{"compound": "m-hafnium oxide", "system": "substitutional In on the Hf site complexed with substitutional Nb on the Hf site, charge +1, spin 1/2, about C1 symmetry", "method": "DD-PBE0 on HSE06 geometries", "combined contribution of all hafnium atoms to the net spin magnetisation [electrons]": -0.03, "combined contribution of all indium atoms to the net spin magnetisation [electrons]": 0.00, "combined contribution of all niobium atoms to the net spin magnetisation [electrons]": 0.00, "combined contribution of all oxygen atoms to the net spin magnetisation [electrons]": 1.03}